DFT results

r2SCAN run on Ti2W3Si2C7 in #160, under 3 GPa pressure (remark: doubtful: the average over energy may be far from the value at the Fermi level itself, and can even change the other way) finished: density of states within about 0.4 eV of the Fermi level = 0.372 states/eV per atom